Simulation summary

With r2SCAN, we obtain for a (211)-oriented RuWTa₂ surface [Fm3̄m, No. 225] a work function of 4.0 eV.